r2SCAN predicts that iridium platinum germanide (IrPtGe₂) (#31) (at 9 GPa) has an a-axis length of 3.619 Å, a b-axis length of 5.498 Å, a lattice parameter c of 6.127 Å, a D_calc of 14.51 g/cm^3, a mean nearest-neighbour distance of 2.450 Å and a minimum distance from Ir to its nearest neighbors of 2.460 Å.